First-principles data

Formula; Symmetry; System; Theory; Remark; Specific surface energy [J/m^2]
orthorhombic Pt3Nb2; Immm; (001)-oriented surface, 21.2 Å film; rev-vdW-DF2; doubtful: it includes the strain energy of another functional's geometry; 2.77